Simulation summary

Ge7Si in P3m1, no. 156, [11-20] axis strained uniaxially by -0.75% by GGA-PBEsol => energy relative to the unstrained cell 0.547 meV/atom, uniaxial stress, positive in tension -0.997 GPa
Nb2WMo3 in Cmm2 by GGA-PBE => density of states within about 0.2 eV of the Fermi level 0.543 states/eV per atom